Simulation summary

compound & system & theory & remark & percolation barrier for permeation through the glass, measured from the free gas [eV] & bottleneck energy of the easiest diffusion path through the glass, relative to the most stable site [eV] \\
\hline
TiSi$_{2}$O$_{6}$ with an amorphous structure & one NH3 molecule, at one cell's bottleneck, in a ring of 3 Ti, 3 Si and 6 O atoms, centred 1.84 Å from the nearest atom of the undisturbed glass, closest contact H to O 2.00 Å & PBE0-D3(BJ) on r2SCAN+rVV10 geometries & not checked against measurements; a learned potential made the glass & 0.32 & 1.36 \\
InGaZnO$_{4}$ with an amorphous structure & one Ar atom, at one cell's bottleneck, in a ring of 3 Ga, 1 In, 1 Zn and 5 O atoms, centred 1.09 Å from the nearest atom of the undisturbed glass, closest contact Ar to O 2.53 Å & r2SCAN on r2SCAN+rVV10 geometries & not checked against measurements; a learned potential made the glass; bonds of the glass change; a lower path may be missing; the top is approximate, as no saddle converged & 4.35 & 2.72 \\